Computed values

LDA run on Ca2La3Sn3 (space group P63/mcm, hexagonal), neutral Sn vacancy, 32-atom cell finished: electronic density of states near the Fermi level (within about 0.4 eV) = 0.739 states/eV per atom
optPBE-vdW run on HfCuGe2 (space group P4/nmm, tetragonal), Hf-site Ti, 1 in 8 finished: electronic density of states near the Fermi level (within about 0.4 eV) = 0.384 states/eV per atom